Simulation summary

1. LuCuO2 in R-3m: AK13 computed energy band gap 3.15 eV
2. Hf2 Se8 Si1 Zr1 in P-42m, No. 111: HSE computed energy band gap 0.99 eV
3. C2 Mn6 O1 in P42/mnm, No. 136: HSE (remark: doubtful: the cell isn't fully relaxed) computed energy band gap 0.00 eV
4. Hg1 O2 Zn1 in R-3m, No. 166: M11-L computed energy band gap 1.20 eV